Q: What does HSE06 give for GaHg2CuSe4 [I-4]?
A: The calculated bandgap is 0.48 eV.